Simulation summary

Compound & System & Theory & E$_{f}$ [eV] \\
\hline
rhombohedral chromium trichloride & neutral Cl vacancy, 32-site supercell, μ_Cl at the Cl-rich limit & r2SCAN+rVV10 & 2.9 \\